PuScO₄ (R3̄m, no. 166) was studied in DFT (r2SCAN), where its energy above hull equals 20 meV/atom, its cohesive energy equals 6.48 eV/atom, its density equals 8.42 g/cm³ and its formation energy with spin-orbit coupling equals -3.427 eV/atom.
Within DFT (r2SCAN), ordered VFeCoGa₀.₅Al₀.₅ (P4̄m2, no. 115) is found to have a quadrupole coupling size (Al) of 0.147 MHz and a highest NQR line (Al) of 0.044 MHz.
Sc2CrAl3 (P63/mmc) was studied in DFT (r2SCAN), where its resistivity times mean free path along worst axis equals 44.0 ×10⁻¹⁶ Ω m² and its spin polarisation of current equals -37 %.
La₂SeS₂ (Cmc2₁, no. 36) was studied in hybrid DFT (HSE06), where its calculated least direct gap equals 1.68 eV and its calculated band gap with spin-orbit coupling equals 1.30 eV.
Within DFT (r2SCAN), CoMnB (Pnma, no. 62) is found to have a magnetisation of 1.84 T and a spin polarisation at Fermi level of -38 %.
Within DFT (r2SCAN), Zn₄Au₂Mg (R3̄m, no. 166) is found to have a wavelength (dip in reflectance) of 510 nm and a reflectance (dip in reflectance) of 55 %.
Within DFT (r2SCAN), Al₄PdIrCa₂ (Amm2, no. 38) is found to have a resistivity times mean free path along worst axis of 24.9 ×10⁻¹⁶ Ω m².
Within DFT (r2SCAN), Ni₂HoB₂ (C2/c, no. 15) is found to have a bulk modulus of 177 GPa.
ordered Hf₀.₅Ti₀.₅FeIrGa (P4̄m2, no. 115) was studied in DFT (r2SCAN), where its bulk over shear modulus equals 1.86, its longitudinal sound speed equals 5.47 km/s, its transverse sound speed equals 3.06 km/s, its mean sound speed equals 3.41 km/s, its Debye temperature equals 422 K and its minimum lattice thermal conductivity equals 1.1 W/(m K).
Within DFT (r2SCAN), Ga₃PdCa₂ (P6₃/mmc, no. 194) is found to have a volume of 19.4 Å³/atom.
Within DFT (r2SCAN), Pt₂DyGe₂ (I4/mmm, no. 139) is found to have a mean Bader charge (Dy) of 1.75 e, a mean Bader charge (Pt) of -1.00 e and a mean Bader charge (Ge) of 0.12 e.
Within DFT (r2SCAN), ErScS3 (Pnma) (remark: 4f levels left out) is found to have a gap slope with pressure of -30.0 meV/GPa, a calculated gap slope with log volume of 2.38 eV, a calculated least direct gap slope with log volume of 1.07 eV and a hydrostatic bulk modulus of 79.3 GPa.
Within DFT (r2SCAN), La2YRh (Pnma) is found to have a states at the Fermi level of 0.89 per eV per atom.
Zn₄AuPt₃Ba₂ (P4̄m2, no. 115) was studied in DFT (r2SCAN), where its reflectance (450 nm) equals 50 %, its reflectance (550 nm) equals 53 %, its reflectance (633 nm) equals 61 % and its reflectance (650 nm) equals 62 %.
Within DFT (r2SCAN), CuYO₃ (P6₃cm, no. 185) is found to have a plasma frequency of 0.52 eV, a rms Fermi velocity of 0.96 ×10⁵ m/s, a resistivity times mean free path of 192 ×10⁻¹⁶ Ω m², a lowest plasma frequency of 0.22 eV, a highest plasma frequency of 0.62 eV and a resistivity times mean free path along best axis of 139 ×10⁻¹⁶ Ω m².
Within DFT (r2SCAN), Mo₂YLaC₃ (Cm, no. 8) is found to have a colour CIELAB (L*) of 71, a colour CIELAB (a*) of 0.00, a colour CIELAB (b*) of 1 and a colour CIELAB (C*) of 1.
NpAuAg₂Cl₈ (P1̄, no. 2) was studied in r2SCAN+U, where its mean Bader charge (Ag) equals 0.63 e, its mean Bader charge (Au) equals 0.70 e, its mean Bader charge (Np) equals 2.35 e and its mean Bader charge (Cl) equals -0.54 e.
Sn₂PdLa (Cmcm, no. 63) was studied in DFT (r2SCAN), where its volume equals 25.4 Å³/atom.
Within DFT (r2SCAN), SrVHO2 (P4/mmm) is found to have a net magnetic moment of 0.00 μB/atom.
Sr2Mg5In3 (Ibam) was studied in DFT (r2SCAN), where its resistivity times mean free path along worst axis equals 29.9 ×10⁻¹⁶ Ω m².
NaSr3BiO6 (R-3c) was studied in hybrid DFT (HSE06), where its calculated least direct gap equals 3.71 eV, its calculated band gap with spin-orbit coupling equals 3.56 eV and its calculated least direct gap with spin-orbit coupling equals 3.73 eV.
Within DFT (r2SCAN), SrNiRhSi2 (I-4m2) is found to have a density of 5.86 g/cm³.
Within hybrid DFT (HSE06), MnAlW2O8 (P-1) is found to have a sizes of the largest moments within atomic spheres (Mn) of 4.04 μB and a sizes of the largest moments within atomic spheres (W) of 0.37 μB.
Within DFT (r2SCAN), GaCu₂SrSi (Imm2, no. 44) is found to have a formation energy of -0.30 eV/atom.
Mo₆Fe₆LaSr₁₁O₃₆ (P1, no. 1) was studied in hybrid DFT (HSE06), where its calculated least direct gap equals 1.03 eV.
Within r2SCAN+rVV10, SrThBr6 (Pmma) is found to have a shear modulus of 12.6 GPa, a Young's modulus of 33.0 GPa, a Poisson ratio of 0.31, a density of 5.57 g/cm³, a hydrostatic bulk modulus of 26.3 GPa and a universal anisotropy index of 1.8.
Within DFT (r2SCAN), CuPtZr₂ (P2₁/m, no. 11) is found to have an elastic constant (C11) of 215 GPa, an elastic constant (C12) of 124 GPa, an elastic constant (C13) of 114 GPa, an elastic constant (C22) of 228 GPa, an elastic constant (C23) of 125 GPa and an elastic constant (C33) of 181 GPa.
Within DFT (r2SCAN), BaRh2Zn5 (Immm) is found to have a colour CIELAB (L*) of 81, a colour CIELAB (a*) of 3, a colour CIELAB (b*) of 4 and a colour CIELAB (C*) of 5.
Within r2SCAN+U, HfNiZnO₄ (Imma, no. 74) is found to have a volume of 11.5 Å³/atom.
Sn₂ZnLa₆ (P6̄2m, no. 189) was studied in DFT (r2SCAN), where its states at the Fermi level equals 0.73 per eV per atom.
Within DFT (r2SCAN), TlCs₃Ge₂O₇ (C2/c, no. 15) is found to have a formation energy of -1.70 eV/atom.
Within DFT (r2SCAN), PbPt₂Ac (Pmma, no. 51) is found to have a states at the Fermi level per eV per atom of its element (Ac 6d) of 0.32, a states at the Fermi level per eV per atom of its element (Ac 5f) of 0.062, a states at the Fermi level per eV per atom of its element (Pt 5d) of 0.17, a states at the Fermi level per eV per atom of its element (Pb 6s) of 0.048 and a states at the Fermi level per eV per atom of its element (Pb 6p) of 0.39.